DFT results

Formula & Symmetry & Method & Longitudinal acoustic velocity (polycrystalline average) [km s⁻¹] & Speed of sound (shear waves, polycrystal) [km s⁻¹] & Elastic-constant Debye temperature T$_D$ [K] \\
\hline
monoclinic Ge4 Hf1 Ni4 Ti2 Zr1 & Pm, no. 6 & HISS & 6.102 & 3.493 & 464.1 \\
monoclinic Al1 Ga2 N3 Zr6 & C2/m, no. 12 & HSE06 & 6.447 & 3.697 & 484.7 \\
cubic Ga1 Ta1 Ti1 W1 & F$\bar{4}$3m, no. 216 & HSE06 & 4.853 & 2.396 & 316.8 \\
cubic Au1 Co4 Sc1 & F$\bar{4}$3m, no. 216 & SevenNet-0 (machine-learned potential) & 4.836 & 2.129 & 300.4 \\
cubic Ag1 Cu7 & Fm$\bar{3}$m, no. 225 & EAM (force field) & 3.942 & 1.519 & 220.1 \\
cubic Ba2 Ge1 Zn1 & Fm$\bar{3}$m, no. 225 & HSE06 & 3.281 & 2.011 & 205.0 \\
triclinic As2 Ba1 Ca8 P4 & P1, no. 1 & r2SCAN & 5.029 & 2.800 & 303.0 \\
cubic Cu7 Pd1 & Fm$\bar{3}$m, no. 225 & EAM (force field) & 4.299 & 1.942 & 282.8 \\
cubic Bi1 Cd1 Na1 & F$\bar{4}$3m, no. 216 & SOGGA & 2.819 & 1.484 & 161.0 \\
Ti2NbCoIr2Al6 & Amm2 & PBEsol & 6.140 & 3.485 & 474.5 \\
rhombohedral Co1 Ni3 & R$\bar{3}$m, no. 166 & PBEsol & 6.458 & 3.530 & 537.4 \\
cubic Al1 Co1 Ir1 Zr1 & F$\bar{4}$3m, no. 216 & PET-OMat-S (machine-learned potential) & 5.103 & 2.453 & 331.2 \\
orthorhombic B2 La1 Rh1 Ru2 & Cmmm, no. 65 & PBEsol & 6.192 & 3.360 & 471.4 \\
LiScAgAl & F-43m & HSE12s & 5.674 & 3.383 & 433.3 \\
HfTiRuPtSb2 & Cc & PBEsol & 4.755 & 2.444 & 301.0 \\
Sn3GeS8 & P1 & PBEsol & 2.779 & 1.643 & 182.4 \\